Calculations on the vacancy-Ca pair (V_Ga–Ca_Ga) in β-gallium(III) oxide (Ga sites with 4 O ligands, mean bond length 1.84 Å, and 6 O ligands, mean bond length 2.00 Å, net spin moment 2 μB when the charge is 0 and 1 μB when it is -1) with hybrid DFT (HSE06) (remark: the same atoms are lower as another defect; such values missed their lab check) yield a relaxation energy (charge 0, from the geometry of charge -1) of 1.12 eV, a Huang Rhys factor (charge 0, from the geometry of charge -1) of 30, an effective phonon energy (charge 0, along the 0/-1 configuration coordinate) of 31 meV, a relaxation energy (charge -1, from the geometry of charge 0) of 1.32 eV, a Huang Rhys factor (charge -1, from the geometry of charge 0) of 33 and an effective phonon energy (charge -1, along the 0/-1 configuration coordinate) of 35 meV.

With DFT (r2SCAN), we obtain for Mg on Si's site in diamond cubic Si (Fd-3m) (net spin 1 μB at charge -1 and 0 μB at charge -2) (remark: from an extrapolated curve; such values missed their lab check) a relaxation energy (charge -1, from the geometry of charge -2) of 0.06 eV and a Huang Rhys factor (charge -1, from the geometry of charge -2) of 2.6.